Simulation summary

Crystal, Functional, Remark, Log10 of the forward rate constant in s⁻¹ (200 °C), Log10 of the forward rate constant in s⁻¹ (300 °C), Log10 of the forward rate constant in s⁻¹ (400 °C), "Log10 of the backward rate constant in s⁻¹ (300 °C, per site at unit coverages)"
decomposition of surface-bound CH3CH2CH2 to surface-bound CH3CHCH2 and hydrogen adatom on Ru(10-15), harmonic transition-state theory on optB88-vdW//rev-vdW-DF2, the same calculation in rev-vdW-DF2 missed its lab check on barriers, 12.7, 12.7, 12.8, 6.7